Calculated properties

Ca4MnTe5 (R-3m); DFT-r2SCAN; crystal density: 4.58 g/cm^3; signed distance to the hull of all other phases (positive above): 36 meV/atom; cohesive energy per atom: 3.91 eV per atom
tetragonal BiOI; DFT-HSE06; calculated energy gap: 2.32 eV [expt.: band gap 1.79 eV (matlockite (PbFCl) type)]
K3SeS2 (Immm); r²SCAN+rVV10; average volume per atom: 33.2 Å^3/atom
Na6MnS4 (P63mc); DFT-r2SCAN; magnetization M: 0.00 μB/atom
Hf3Pt4 (R-3); DFT-r2SCAN; average volume per atom: 17.8 Å^3/atom
LuNiB4 (Pbam); DFT-r2SCAN; average volume per atom: 9.2 Å^3/atom
Cu2MgS2 (P-3m1); DFT-PBE; crystal density: 4.53 g/cm^3; signed distance to the hull of all other phases (positive above): 63 meV/atom; cohesive energy per atom: 3.54 eV per atom
GaAl3 (R-3m); DFT-r2SCAN; magnetization M: 0.00 μB/atom
Pd4As2Se7 (P1); DFT-r2SCAN; crystal density: 5.28 g/cm^3; signed distance to the hull of all other phases (positive above): 45 meV/atom; cohesive energy per atom: 3.35 eV per atom
brucite-type Co(OH)2; r²SCAN+rVV10; E_form: -1.08 eV per atom [expt.: formation enthalpy -548.9 kJ/mol (293 K)]
MnPdHg8 (Pm); DFT-r2SCAN; average volume per atom: 23.7 Å^3/atom
Zn3MnO4 (P3m1); r²SCAN+U+rVV10; crystal density: 5.43 g/cm^3; signed distance to the hull of all other phases (positive above): 16 meV/atom
Tm3YC2O2 (R3m); DFT-r2SCAN; crystal density: 9.28 g/cm^3; signed distance to the hull of all other phases (positive above): 21 meV/atom; DOS(E_F): 0.02 per eV per atom
CoF3 (P-1); r²SCAN+U; crystal density: 3.20 g/cm^3; signed distance to the hull of all other phases (positive above): 27 meV/atom [expt.: CoF3 (phase not stated): density 3.88 g/cm³ (hexagonal crystals)]
NaSrSb (P-62m); DFT-HSE06; calculated smallest direct gap: 1.56 eV
Pb2Ac2O7 (Fd-3m); DD-r²SCANH with spin-orbit coupling; calculated energy gap: 2.29 eV